Relaxed structures from a DFT study of anatase TiO2 with 1 Zn for Ti and 2 Sb for Ti in 16 formula units; lowest arrangement found, stress-free

They can include metastable forms, forms that only their symmetry keeps from distorting, and reference structures, such as a clean host or a free molecule. Many lattices were held, and may come from another functional. Learned potentials proposed many of the starting structures, and made any amorphous part.

A crystal, started in the anatase structure (Ti13ZnSb2O32), loosely relaxed in PBEsol with the lattice free:
{"group": "Pm", "cell": {"a": 7.599, "b": 7.574, "c": 9.708, "beta": 90.03}, "sites": [["O", "1a", 0.0025, 0, 0.0385], ["O", "1a", 0.0103, 0, 0.4455], ["O", "1a", 0.2456, 0, 0.2859], ["O", "1a", 0.2491, 0, 0.708], ["O", "1a", 0.4882, 0, 0.4502], ["O", "1a", 0.4975, 0, 0.0411], ["O", "1a", 0.7514, 0, 0.7253], ["O", "1a", 0.7524, 0, 0.2742], ["O", "1b", 0.0006, 0.5, 0.0435], ["O", "1b", 0.0046, 0.5, 0.4551], ["O", "1b", 0.2488, 0.5, 0.2956], ["O", "1b", 0.2517, 0.5, 0.7081], ["O", "1b", 0.4939, 0.5, 0.4546], ["O", "1b", 0.499, 0.5, 0.0435], ["O", "1b", 0.749, 0.5, 0.7137], ["O", "1b", 0.7495, 0.5, 0.298], ["O", "2c", 0.0018, 0.2517, 0.2033], ["O", "2c", 0.0021, 0.2506, 0.7956], ["O", "2c", 0.2466, 0.251, 0.5479], ["O", "2c", 0.2497, 0.2536, 0.9569], ["O", "2c", 0.4973, 0.2553, 0.2024], ["O", "2c", 0.4982, 0.2485, 0.7952], ["O", "2c", 0.7505, 0.2543, 0.9593], ["O", "2c", 0.7506, 0.25, 0.5523], ["Sb", "1a", 0.4989, 0, 0.2483], ["Sb", "1b", 0.7499, 0.5, 0.5059], ["Ti", "1a", 0.2429, 0, 0.501], ["Ti", "1a", 0.9955, 0, 0.2487], ["Ti", "1b", 0.0036, 0.5, 0.2439], ["Ti", "1b", 0.247, 0.5, 0.5072], ["Ti", "1b", 0.491, 0.5, 0.2487], ["Ti", "2c", 0.0016, 0.2484, 0.0005], ["Ti", "2c", 0.2468, 0.248, 0.7508], ["Ti", "2c", 0.4999, 0.2554, 0.9913], ["Ti", "2c", 0.7529, 0.2407, 0.7554], ["Zn", "1a", 0.7511, 0, 0.4957]]}

A crystal, started in the anatase structure (32 O, 2 Sb, 13 Ti and 1 Zn atoms), loosely relaxed in PBEsol with the lattice free:
48
Lattice="7.6267 -0.0002 0.012 -0.0002 7.5743 -0.0033 0.0149 -0.0041 9.6675" pbc="T T T"
Ti 3.83 3.722 0.029
Ti 3.831 7.555 0.031
O 3.821 1.885 0.2
O 3.817 5.673 0.346
O 7.622 1.887 0.432
O 0.001 5.675 0.411
O 3.821 3.84 1.92
O 3.822 7.512 1.918
O 0.009 3.819 1.975
O 0.009 7.532 1.973
Zn 3.859 1.886 2.334
Ti 3.829 5.672 2.347
Sb 7.596 1.888 2.431
Ti 7.6 5.675 2.49
O 1.9 1.888 2.881
O 5.735 1.889 2.948
O 1.917 5.676 2.853
O 5.726 5.676 2.85
O 3.828 5.676 4.417
O 7.625 5.676 4.405
O 7.607 1.89 4.486
O 3.84 1.888 4.596
Ti 1.96 5.677 4.76
Ti 5.707 5.676 4.837
Sb 1.922 1.889 4.877
Ti 5.622 1.89 4.927
O 1.901 3.821 5.273
O 5.733 3.8 5.286
O 1.899 7.532 5.271
O 5.734 7.553 5.284
O 1.924 5.678 6.833
O 5.765 5.677 6.846
O 1.913 1.89 6.865
O 5.766 1.89 6.877
Ti 1.978 3.85 7.335
Ti 5.728 3.805 7.261
Ti 1.978 7.508 7.333
Ti 5.729 7.555 7.259
O 3.842 3.812 7.623
O 3.842 7.54 7.62
O 0.019 3.803 7.668
O 0.019 7.554 7.668
O 1.92 3.796 9.233
O 5.749 3.798 9.241
O 1.921 7.541 9.232
O 5.748 7.539 9.24
Ti 7.617 3.834 9.592
Ti 7.617 7.507 9.592

A crystal, started in the anatase structure (Ti13ZnSb2O32), loosely relaxed in PBEsol with the lattice free:
{"group": "Pm", "cell": {"a": 7.571, "b": 7.625, "c": 9.675, "beta": 90.03}, "sites": [["O", "1a", 0.2509, 0, 0.953], ["O", "1a", 0.2515, 0, 0.5446], ["O", "1a", 0.4984, 0, 0.7902], ["O", "1a", 0.4986, 0, 0.2023], ["O", "1a", 0.7461, 0, 0.9531], ["O", "1a", 0.7465, 0, 0.5447], ["O", "1a", 0.9984, 0, 0.791], ["O", "1a", 0.9989, 0, 0.2105], ["O", "1b", 0.2552, 0.5, 0.5407], ["O", "1b", 0.2552, 0.5, 0.9493], ["O", "1b", 0.4983, 0.5, 0.7863], ["O", "1b", 0.4987, 0.5, 0.2038], ["O", "1b", 0.7417, 0.5, 0.9493], ["O", "1b", 0.7424, 0.5, 0.5406], ["O", "1b", 0.998, 0.5, 0.7717], ["O", "1b", 0.9985, 0.5, 0.2129], ["O", "2c", 0.2499, 0.2488, 0.7066], ["O", "2c", 0.2541, 0.2491, 0.2962], ["O", "2c", 0.4986, 0.2493, 0.0425], ["O", "2c", 0.499, 0.2476, 0.4562], ["O", "2c", 0.7435, 0.2488, 0.2961], ["O", "2c", 0.7465, 0.2489, 0.7067], ["O", "2c", 0.9986, 0.2379, 0.0495], ["O", "2c", 0.9989, 0.2502, 0.459], ["Sb", "2c", 0.9988, 0.2516, 0.2533], ["Ti", "1a", 0.2504, 0, 0.7484], ["Ti", "1a", 0.4984, 0, 0.9989], ["Ti", "1a", 0.7461, 0, 0.7485], ["Ti", "1a", 0.9985, 0, 0.9919], ["Ti", "1b", 0.2414, 0.5, 0.7538], ["Ti", "1b", 0.4982, 0.5, 0.992], ["Ti", "1b", 0.7489, 0.5, 0.7541], ["Ti", "2c", 0.2579, 0.2522, 0.5088], ["Ti", "2c", 0.4988, 0.252, 0.2419], ["Ti", "2c", 0.7403, 0.2522, 0.5088], ["Zn", "1b", 0.9983, 0.5, 0.9938]]}

A crystal, started in the anatase structure (32 O, 2 Sb, 13 Ti and 1 Zn atoms), loosely relaxed in PBEsol with the lattice free:
48
Lattice="7.5822 0.0003 0.0044 0.0004 7.6043 0.0001 0.0055 0.0001 9.6882" pbc="T T T"
Ti 3.761 7.596 0.006
O 3.785 1.895 0.418
O 3.782 5.706 0.416
O 7.572 1.825 0.471
O 7.577 5.773 0.496
O 3.769 3.8 1.982
O 3.772 7.603 1.972
O 7.582 7.575 2.062
O 0.001 3.824 2.17
Ti 3.77 1.921 2.355
Sb 7.578 1.9 2.436
Ti 0.051 5.665 2.369
Ti 3.734 5.694 2.352
O 1.931 1.884 2.87
O 5.636 1.887 2.877
O 1.908 5.71 2.871
O 5.661 5.712 2.866
O 3.777 1.898 4.42
O 7.576 1.888 4.436
O 0.021 5.731 4.448
O 3.751 5.725 4.414
Ti 1.931 1.915 4.926
Ti 5.608 1.922 4.893
Ti 1.888 5.691 4.905
Sb 5.673 5.71 4.855
O 1.917 3.806 5.249
O 1.904 0.008 5.294
O 5.663 0.032 5.295
O 5.65 3.782 5.257
O 1.904 1.898 6.849
O 5.682 1.891 6.841
O 1.914 5.718 6.845
O 5.674 5.725 6.85
Ti 1.904 0.005 7.262
Ti 5.682 0.044 7.346
Ti 1.896 3.812 7.301
Ti 5.753 3.78 7.376
O 0.007 3.798 7.494
O 3.789 3.785 7.64
O 0.005 0.017 7.697
O 3.784 0.029 7.69
O 1.94 3.82 9.208
O 5.639 3.82 9.228
O 1.908 7.581 9.262
O 5.672 7.581 9.262
Ti 3.765 3.799 9.622
Zn 0.008 3.801 9.675
Ti 0.015 7.567 9.67

A crystal, started in the anatase structure (Ti13ZnSb2O32), loosely relaxed in PBEsol with the lattice free:
{"group": "Pm", "cell": {"a": 7.6, "b": 7.586, "c": 9.69, "beta": 90.06}, "sites": [["O", "1a", 0.2476, 0, 0.9736], ["O", "1a", 0.249, 0, 0.5216], ["O", "1a", 0.5018, 0, 0.2088], ["O", "1a", 0.5098, 0, 0.7984], ["O", "1a", 0.7508, 0, 0.5419], ["O", "1a", 0.7536, 0, 0.9615], ["O", "1a", 0.9906, 0, 0.8014], ["O", "1a", 0.9977, 0, 0.211], ["O", "1b", 0.2516, 0.5, 0.5371], ["O", "1b", 0.2537, 0.5, 0.9538], ["O", "1b", 0.5008, 0.5, 0.2067], ["O", "1b", 0.5013, 0.5, 0.7949], ["O", "1b", 0.7467, 0.5, 0.9532], ["O", "1b", 0.7484, 0.5, 0.5417], ["O", "1b", 0.9982, 0.5, 0.2064], ["O", "1b", 0.9987, 0.5, 0.7938], ["O", "2c", 0.2495, 0.2558, 0.6992], ["O", "2c", 0.2497, 0.2529, 0.2914], ["O", "2c", 0.5009, 0.2512, 0.4573], ["O", "2c", 0.5021, 0.2551, 0.048], ["O", "2c", 0.7496, 0.2508, 0.2958], ["O", "2c", 0.7508, 0.2511, 0.7034], ["O", "2c", 0.9977, 0.2474, 0.0476], ["O", "2c", 0.9986, 0.253, 0.4571], ["Sb", "1a", 0.5006, 0, 0.0015], ["Sb", "1b", 0.0005, 0.5, 0.0001], ["Ti", "1a", 0.0055, 0, 0.9955], ["Ti", "1a", 0.7541, 0, 0.7476], ["Ti", "1b", 0.2544, 0.5, 0.7371], ["Ti", "1b", 0.4992, 0.5, 0.9994], ["Ti", "1b", 0.7445, 0.5, 0.7418], ["Ti", "2c", 0.0003, 0.2432, 0.2577], ["Ti", "2c", 0.2494, 0.2443, 0.5043], ["Ti", "2c", 0.4963, 0.2556, 0.2591], ["Ti", "2c", 0.7505, 0.2485, 0.4993], ["Zn", "1a", 0.2499, 0, 0.7481]]}

A crystal, started in the anatase structure (Ti13ZnSb2O32), relaxed in PBEsol with the lattice free:
{"group": "C2", "cell": {"a": 10.739, "b": 10.74, "c": 9.684, "beta": 90.03}, "sites": [["O", "4c", 0.0005, 0.2537, 0.295], ["O", "4c", 0.001, 0.004, 0.2231], ["O", "4c", 0.0016, 0.5021, 0.7938], ["O", "4c", 0.0031, 0.7493, 0.2955], ["O", "4c", 0.1226, 0.3757, 0.9551], ["O", "4c", 0.1237, 0.3772, 0.5441], ["O", "4c", 0.1238, 0.6247, 0.4564], ["O", "4c", 0.1256, 0.6237, 0.0454], ["O", "4c", 0.1265, 0.1281, 0.4596], ["O", "4c", 0.127, 0.8745, 0.5437], ["O", "4c", 0.1289, 0.1319, 0.0522], ["O", "4c", 0.1306, 0.8722, 0.9528], ["O", "4c", 0.2458, 0.5029, 0.2954], ["O", "4c", 0.249, 0.251, 0.7939], ["O", "4c", 0.2494, 0.5003, 0.705], ["O", "4c", 0.2494, 0.2483, 0.2127], ["Sb", "4c", 0.1254, 0.8773, 0.7505], ["Ti", "2a", 0, 0.4976, 0], ["Ti", "2b", 0, 0.2513, 0.5], ["Ti", "2b", 0, 0.7421, 0.5], ["Ti", "4c", 0.1217, 0.1257, 0.2506], ["Ti", "4c", 0.1234, 0.3753, 0.7494], ["Ti", "4c", 0.126, 0.6248, 0.2431], ["Ti", "4c", 0.2453, 0.2485, 0.9982], ["Ti", "4c", 0.2475, 0.5039, 0.5079], ["Zn", "2a", 0, 0.0032, 0]]}

A crystal, started in the anatase structure (Ti13ZnSb2O32), relaxed in r2SCAN+rVV10 with the lattice free:
{"group": "C2", "cell": {"a": 10.743, "b": 10.744, "c": 9.643, "beta": 90.02}, "sites": [["O", "4c", 0.0005, 0.0033, 0.2246], ["O", "4c", 0.0005, 0.2534, 0.2942], ["O", "4c", 0.0015, 0.5021, 0.7931], ["O", "4c", 0.0024, 0.7496, 0.2943], ["O", "4c", 0.1229, 0.3758, 0.9558], ["O", "4c", 0.1238, 0.3773, 0.5435], ["O", "4c", 0.1238, 0.625, 0.4567], ["O", "4c", 0.1254, 0.6239, 0.0446], ["O", "4c", 0.1265, 0.128, 0.4605], ["O", "4c", 0.1268, 0.8745, 0.5435], ["O", "4c", 0.1288, 0.1316, 0.0513], ["O", "4c", 0.1303, 0.8722, 0.9528], ["O", "4c", 0.2463, 0.5024, 0.2939], ["O", "4c", 0.2492, 0.2509, 0.7934], ["O", "4c", 0.2496, 0.5004, 0.7056], ["O", "4c", 0.2497, 0.2489, 0.2145], ["Sb", "4c", 0.1254, 0.8772, 0.7505], ["Ti", "2a", 0, 0.498, 0], ["Ti", "2b", 0, 0.2512, 0.5], ["Ti", "2b", 0, 0.743, 0.5], ["Ti", "4c", 0.1215, 0.1254, 0.2496], ["Ti", "4c", 0.1235, 0.3753, 0.7492], ["Ti", "4c", 0.1259, 0.6247, 0.2436], ["Ti", "4c", 0.2457, 0.2487, 0.9985], ["Ti", "4c", 0.2479, 0.5042, 0.5076], ["Zn", "2a", 0, 0.0027, 0]]}

A crystal, started in the anatase structure (Ti13ZnSb2O32), relaxed in LDA with the lattice free:
{"group": "C2", "cell": {"a": 10.654, "b": 10.655, "c": 9.594, "beta": 90.04}, "sites": [["O", "4c", 0.0008, 0.0042, 0.2231], ["O", "4c", 0.0009, 0.2539, 0.2947], ["O", "4c", 0.0018, 0.5025, 0.7933], ["O", "4c", 0.0032, 0.7495, 0.2951], ["O", "4c", 0.1225, 0.3756, 0.9552], ["O", "4c", 0.1237, 0.3772, 0.5436], ["O", "4c", 0.1238, 0.6247, 0.4563], ["O", "4c", 0.1256, 0.6235, 0.0449], ["O", "4c", 0.1265, 0.1281, 0.4598], ["O", "4c", 0.1269, 0.8743, 0.5434], ["O", "4c", 0.1284, 0.1315, 0.0512], ["O", "4c", 0.1304, 0.8725, 0.9541], ["O", "4c", 0.2457, 0.5025, 0.2952], ["O", "4c", 0.249, 0.2509, 0.793], ["O", "4c", 0.2495, 0.5003, 0.7058], ["O", "4c", 0.2497, 0.2481, 0.2122], ["Sb", "4c", 0.1254, 0.8773, 0.7512], ["Ti", "2a", 0, 0.4981, 0], ["Ti", "2b", 0, 0.2513, 0.5], ["Ti", "2b", 0, 0.7429, 0.5], ["Ti", "4c", 0.1219, 0.1257, 0.2502], ["Ti", "4c", 0.1235, 0.3754, 0.7495], ["Ti", "4c", 0.1258, 0.6247, 0.2437], ["Ti", "4c", 0.2453, 0.2483, 0.9974], ["Ti", "4c", 0.2476, 0.5038, 0.5078], ["Zn", "2a", 0, 0.0033, 0]]}
